FeB-type BMn in Pnma, no. 62 (-2% (100) biaxial strain) was studied in HSE (remark: doubtful), where its energy relative to the unstrained cell equals 9.187 meV/atom and its mean in-plane stress, positive in tension equals -7.873 GPa.
Within vdW-DF-C09, AlGaN3Sc in I4mm, no. 107 (under uniaxial strain of +0.8% in the [001] direction) is found to have an energy relative to the unstrained cell of 0.533 meV/atom and a uniaxial stress, positive in tension of 2.169 GPa.
Within SevenNet-0 (machine-learned potential), Au4Al3 in I4/mmm (+3.6% shear strain between [110] and [001]) is found to have an energy relative to the unstrained cell of -4.270 meV/atom and a shear stress of -0.276 GPa.
anatase TiO2 in I41/amd (+0.8% biaxial strain in the (001) plane) was studied in GFN1-xTB (tight binding), where its energy relative to the unstrained cell equals 0.851 meV/atom and its mean in-plane stress, positive in tension equals 1.644 GPa.
Within SCAN+rVV10, AgAlTe2 in Pmn21 (-1.6% biaxial strain in the (100) plane) is found to have an energy relative to the unstrained cell of 3.950 meV/atom and a mean in-plane stress, positive in tension of -1.176 GPa.
2H-CuO2Sc in P6_3/mmc, no. 194 (under uniaxial strain of -1% in the [0001] direction) was studied in rigid-ion Morse (force field), where its energy relative to the unstrained cell equals 1.911 meV/atom and its uniaxial stress, positive in tension equals -4.832 GPa.
Within OFR2, β-O3Te (+3% axial strain along [0001] at fixed cross-section) is found to have an energy relative to the unstrained cell of 8.131 meV/atom and a uniaxial stress, positive in tension of 7.615 GPa.
stannite Cu2MnS4Sn (+1% (110) biaxial strain) was studied in PET-OMat-S (machine-learned potential), where its energy relative to the unstrained cell equals 1.460 meV/atom and its mean in-plane stress, positive in tension equals 1.130 GPa.
Within GGA-PBEsol, HfMgO6ScY in R3, no. 146 (-3.6% (0001) biaxial strain) is found to have an energy relative to the unstrained cell of 34.62 meV/atom and a mean in-plane stress, positive in tension of -13.13 GPa.
Within PET-MAD-S 1.6 (machine-learned potential), ordered YSc0.5In0.5N2 in P4/mmm, no. 123 (-1% (001) biaxial strain) is found to have an energy relative to the unstrained cell of 3.228 meV/atom and a mean in-plane stress, positive in tension of -3.946 GPa.
Within MACE-MPA-0 (machine-learned potential), B2 MnNi in Pm-3m, no. 221 (+4.5% axial strain along [111] at fixed cross-section) is found to have an energy relative to the unstrained cell of 22.35 meV/atom and a uniaxial stress, positive in tension of 11.74 GPa.
In2GaAlP4 in Pm (-3% uniaxial strain along [010]) was studied in DFT-LDA, where its energy relative to the unstrained cell equals 7.211 meV/atom and its uniaxial stress, positive in tension equals -3.489 GPa.
CuAl2-type AgIn2 ((001) plane strained biaxially by -3%, remaining dimensions unchanged) was studied in HSE (remark: doubtful: the k-mesh, or the interpolation on it, may be too coarse), where its energy relative to the unstrained cell equals 17.29 meV/atom.
Pb5SrTe6 in C2/m, no. 12 (+4.5% (010) biaxial strain) was studied in GGA-PBEsol, where its energy relative to the unstrained cell equals 30.89 meV/atom and its mean in-plane stress, positive in tension equals 3.017 GPa.
Within MACE-MPA-0 (machine-learned potential), Hf3Si2 in P4/mbm, no. 127 ((110) plane strained biaxially by -3%, remaining dimensions unchanged) is found to have an energy relative to the unstrained cell of 38.00 meV/atom and a mean in-plane stress, positive in tension of -12.54 GPa.
Within GGA-PBEsol, β-N4Si3 (under uniaxial strain of -0.75% in the [11-20] direction) is found to have an energy relative to the unstrained cell of 0.571 meV/atom and a uniaxial stress, positive in tension of -2.320 GPa.
Within rev-vdW-DF2, In2Ga2AsSb3 in Pmm2 (+2% biaxial strain in the (100) plane) is found to have an energy relative to the unstrained cell of 5.884 meV/atom and a mean in-plane stress, positive in tension of 1.530 GPa.
CGeSi6 in R3m, no. 160 (+2.4% axial strain along [1-100] at fixed cross-section) was studied in PET-OMat-S (machine-learned potential), where its energy relative to the unstrained cell equals 5.150 meV/atom and its uniaxial stress, positive in tension equals 3.696 GPa.
Within SG4, tetragonal scheelite BiVO4 in I41/a (-2% biaxial strain in the (001) plane) is found to have an energy relative to the unstrained cell of 7.652 meV/atom and a mean in-plane stress, positive in tension of -4.737 GPa.
rhombohedral KNbO3 (under uniaxial strain of +4.5% in the [11-20] direction) was studied in BLYP, where its energy relative to the unstrained cell equals 6.073 meV/atom and its uniaxial stress, positive in tension equals 3.826 GPa.
Hg2Cd3S4Se in R3m (+3% biaxial strain in the (0001) plane) was studied in DFT-LDA, where its energy relative to the unstrained cell equals 13.35 meV/atom and its mean in-plane stress, positive in tension equals 2.790 GPa.
Within SevenNet-0 (machine-learned potential), Ir3Ga2Al in P4/mmm (+1.5% biaxial strain in the (001) plane) is found to have an energy relative to the unstrained cell of 2.192 meV/atom and a mean in-plane stress, positive in tension of 1.780 GPa.
Within PET-OMat-S (machine-learned potential), Al5Bi2PSb2 in R3m, no. 160 ((0001) plane strained biaxially by +1.6%, remaining dimensions unchanged) is found to have an energy relative to the unstrained cell of 5.370 meV/atom and a mean in-plane stress, positive in tension of 1.747 GPa.
Within MEAM (force field), Al (under uniaxial strain of -1.2% in the [111] direction) is found to have an energy relative to the unstrained cell of 0.626 meV/atom and a uniaxial stress, positive in tension of -1.009 GPa.